Simulation summary

F substituting for O in a stack of amorphous Al2O3 sandwiched between TaN(001) electrodes, with 4.8 nm⁻² of excess O, in amorphous Al2O3, 8.9 Å from the outermost electrode layer at interface 1, site with 3 Al nearest neighbours, areal density 8.0×10¹³ cm⁻² by HSE06 (remark: one site in one model; includes a wider rearrangement of the stack; a lone defect's would differ; not checked against measurements) => formation energy at the electrode's Fermi level (against F2 molecules and O2 molecules) 0.30 eV
OH-covered m-HfO2(-111) (terminal hydroxyls: 2.3 nm⁻², bridging hydroxyls: 2.3 nm⁻²), tetrakis(dimethylamido)hafnium adsorbed, 1.31 nm² surface unit cell by transition-state theory on optB88-vdW//r²SCAN+rVV10 (remark: not checked against measurements) => Arrhenius activation energy of molecular desorption (250 °C) 2.61 eV, log10 of the rate constant of molecular desorption in s⁻¹ (150 °C) -5.8, log10 of the rate constant of molecular desorption in s⁻¹ (250 °C) 0.2, log10 of the rate constant of molecular desorption in s⁻¹ (350 °C) 4.2, log10 of the rate constant of molecular desorption in s⁻¹ (450 °C) 7.1
monoclinic ZrO2, substitutional Si on the Zr site, total magnetic moment 0 μB for q = 0 and 1 μB for q = -1, metastable configuration at q = -1 by HSE06 (remark: the host also self-traps holes; such values missed their lab check) => emission width at 0 K (hole capture at charge -1) 0.53 eV
Si2N2O (Cmc21), vacancy of Si next to interstitial H, charge -3, C1 symmetry, atom: the defect's H, with 1 O as neighbours by r2SCAN => on-site force constant (stiffest axis, with all other atoms held) 34.3 eV/Å², on-site force constant (middle axis, with all other atoms held) 3.59 eV/Å², on-site force constant (softest axis, with all other atoms held) 1.33 eV/Å², harmonic zero-point energy with H less that with D 81 meV
the reaction Al(C2H5)3(g) + Rh(CH2CHCH2)(CO)2(g) → RhAl(s) + CH3CHCH2(g) + 3 C2H4(g) + 2 CO(g) + H2(g) by rev-vdW-DF2 (remark: this method missed its lab check, putting depositions too far uphill) => electronic reaction energy 1.18 eV, reaction free energy with each gas at 1 bar (200 °C) -2.39 eV, reaction free energy with each gas at 1 bar (300 °C) -3.05 eV, reaction free energy with each gas at 1 bar (400 °C) -3.69 eV
a-In–Ga–Zn–O with cation ratio In:Ga:Zn = 10:1:1, H atom (neighbours In at 1.92 Å (which has 5 O), In at 2.15 Å (4 O); nearest O at 2.70 and 2.76 Å) at an O vacancy holding one H (charge +1; as H on metal; the missing O was bonded to 2 In, 1 Ga and 1 Zn; nearest metals In at 2.1 Å, Zn at 2.2 Å, In at 2.2 Å, Ga at 2.4 Å and In at 3.6 Å) by LAK on r²SCAN geometries (remark: such values missed their lab check, which had only other elements; a learned potential made the glass) => quadrupole coupling C_Q of ²H 0.030 MHz, field-gradient asymmetry η 0.67
a single Co adatom on Cu(111) with Si in a quarter of its top layer by RPBE (remark: the same calculation in r2SCAN+rVV10 missed its lab check on metal adatoms; the added element's arrangement is assumed) => adsorption energy from the free atom (negative if bound) -2.697 eV
4H-SiC (P6_3mc), substitutional O on the C site next to substitutional N on the C site, 4H polytype, charge 0, spin 1/2, on the hexagonal site of C and the quasi-cubic site of C, about Cs symmetry, nucleus: C with 4 Si at 1.86 to 1.89 Å, 4.46 Å from the atom with the most spin, mean of 2 alike by r²SCAN on HSE06 geometries (remark: this charge is never the stable one) => net spin on the atom (in its Voronoi cell) 0.009 electrons
a-SiO2 with a surface OH coverage of 4.1 per nm², reaction O-H* + HfCp(NMe2)3 → O-Hf(C5H5)(NMe2)2* + HNMe2 (HfCp(NMe2)3 = (cyclopentadienyl)tris(dimethylamido)hafnium) at a full inhibitor layer of acetic acid (bound by AcOH + OH* → C2H3O2* + H2O; 3.4 per nm²), cell footprint 1.45 nm², gas pressure set to 10 Pa by transition-state theory on HSE06-D3(BJ)//r²SCAN+rVV10 (remark: not checked against measurements; an unconfirmed saddle; one patch of a glass that a learned potential made; the slab has a lower form; with estimated vibrations) => Arrhenius activation energy of the reaction from the adsorbed state (250 °C) 0.95 eV, log10 of the rate constant of the reaction from the adsorbed state in s⁻¹ (250 °C) 1.1, log10 of the reverse rate constant in s⁻¹ (250 °C) 12.5, log10 of the reaction probability per collision (250 °C) -11.2
gas-phase reaction MoCl5 + Si(OH)(NH2)3 → Mo(OSi(NH2)3)Cl4 + HCl, second reactant: a molecular model of a silanol on nitride; surface modeled: silicon nitride by ωB97M-V//ωB97X-D3(BJ) (remark: not checked against measurements) => activation enthalpy at 298 K (from separated reactants, doublet path) -14.7 kJ/mol
gas-phase ion-pair formation e⁻ + WO2H(OiPr) → W(O)H(OiPr)⁺ + O⁻ + e⁻ by B2GP-PLYP-D3(BJ)//ωB97X-D3(BJ) (remark: not checked against measurements) => thermochemical threshold energy at 0 K 13.67 eV
RuAl (Pm-3m), Hf substituting for Al at the (110) antiphase boundary, shift vector 1/2[1-11], laterally offset from the ideal fault structure by r2SCAN => Bader charge of Hf (on the site nearest the fault plane) 1.53 e, distance from Hf to its nearest atom (on the site nearest the fault plane) 2.614 Å, Bader charge of Hf (far from the fault) 1.62 e, distance from Hf to its nearest atom (far from the fault) 2.655 Å, relaxation volume (far from the fault) 7.8 Å³
Si(100)-(2×1), with one H on each dimer atom, reaction Si-H* + SiHCl3 → Si-Cl* + SiH2Cl2 (ligand's swap with surface hydrogen), 1.18 nm² cell by transition-state theory on HSE06-D3(BJ)//r²SCAN+rVV10 with a ωB97M-V cluster correction (remark: not checked against measurements) => log10 of the rate constant of crossing the barrier in s⁻¹ (from the adsorbed state, 300 °C) -2.6, log10 of the rate constant of crossing the barrier in s⁻¹ (from the adsorbed state, 400 °C) -0.4
a stack of amorphous Al2O3 on amorphous SiO2, interface 1 by TASK (remark: one small model of the interface; the same calculation in HSE06 missed its lab check) => valence band offset (VBM of amorphous Al2O3 less that of amorphous SiO2) 0.52 eV, conduction band offset (CBM of amorphous SiO2 less that of amorphous Al2O3) 1.85 eV
Ni(CH3NC(CH3)NCH2)(Me-amd) adsorbed on Ni/Si-terminated NiSi(111), Me-amd: N,N'-dimethylacetamidinate by r²SCAN+rVV10//rev-vdW-DF2 (remark: the same calculation in rev-vdW-DF2 missed its lab check) => formation energy (against Ni(s), CH4(g), NH3(g) and H2(g)) 5.91 eV
gas-phase dissociation Nb(NtBu)Cl → NbCl + NtBu by r²SCAN-D4//ωB97X-D3(BJ) (remark: not checked against measurements) => bond dissociation energy at 0 K 5.30 eV